Computed values

DFT-PBEsol predicts that cubic perovskite RbZnF₃ in Pm3̄m (under biaxial strain of +2% in the (110) plane, other dimensions fixed) has a mean electron mass of 0.42 m_e.
DFT-PBEsol predicts that a nanosheet of WSSe (ε_biax = +0.8% in plane) has a mean electron mass of 0.36 m_e.
r2SCAN+rVV10 gives monoclinic HfO2 in P21/c (+2.4% biaxial strain in the (001) plane) a mean electron mass of 1.45 m_e.
DFT (LDA) predicts that SrLa₂HfO₆ in P2₁/c (+1.2% shear, axes [001] and [010]) (remark: doubtful) has a mean electron mass of 1.99 m_e.